Computed values

With r2SCAN, we obtain for NbCu₂Ir in No. 123 a V/N of 14 A^3/atom.
With PBEsol, we obtain for α-NaAlO₂ a V/N of 9 A^3/atom.
Calculations on CsCl-type CsBr in No. 221 (at 2 GPa) with PET-OMAD-S (machine-learned potential) yield a V/N of 34 A^3/atom.
With PBEsol, we obtain for TiVC₂ in No. 123 a V/N of 9 A^3/atom.